* Ru(cyclo[C(CH(CH2)(CH3))CHCHC(CH3)CHCH])(chd) adsorbed on Ru(10-15), chd: 1,3-cyclohexadiene: optB88-vdW//rev-vdW-DF2 (remark: the same calculation in rev-vdW-DF2 missed its lab check) formation energy (against Ru(s), CH4(g) and H2(g)) 11.09 eV
* Mo(321) with adsorbed Al(CH₃)Cl: r2SCAN+rVV10//rev-vdW-DF2 (remark: the same calculation in rev-vdW-DF2 missed its lab check; some starts fell apart, so it may be short-lived) formation energy (against Al(s), CH4(g), HCl(g) and H2(g)) -3.06 eV